First-principles data

## H/Si(100)-(2×1) with one H at each end of every dimer, reaction Si-H* + In(acac)3 → Si-In(acac)2* + Hacac (ligand exchange on a hydrogen-ended surface), simulation cell of area 1.18 nm²
r2SCAN+rVV10 results
zero-point correction to the adsorption energy of the unreacted molecule: 0.00 eV
ZPE correction to the reaction energy from separated reactants to separated products: 0.08 eV